Compound	Symmetry	Theory	B0 [GPa]
Sc7Ge2Te2	Imm2	DFT-PBEsol	80
K2SiAs2	Ibam	DFT-r2SCAN	24
GeP2S6	R3	r2SCAN+rVV10	28
Ge4SiS6	Cc	r2SCAN+rVV10	19
Dy2PdGe	P21/m	DFT-r2SCAN	88
LiV3O6	R3	DFT-r2SCAN	169
MnSnF4	P-1	r2SCAN+U	25
olivine-type LiCaAsO4	-	DFT-r2SCAN	67
Zr5AlSn3	P6_3/mcm	DFT-r2SCAN	112
ThCo2Sn2	P4/nmm	DFT-r2SCAN	104
Ca2MnTaO6	P2_1/m	r2SCAN+U	160
Ruddlesden–Popper Sr3V2O7	I4/mmm	r2SCAN+U	144